Calculated properties

Fe3Si(110) (Fm-3m)/ZnSnAs2(110) (I-42d) interface
functional: r²SCAN+rVV10
remark: this method failed a lab check: work of separation
ideal work of separation (W_sep): 2.21 J/m^2

P6/mmm LaGa2(10-11) on F-43m BN(110)
functional: r²SCAN+rVV10 with HSE06 band edges
remark: this method failed a lab check: a barrier's change between two metals on one substrate
n-SBH: 2.29 eV
p-SBH: 3.50 eV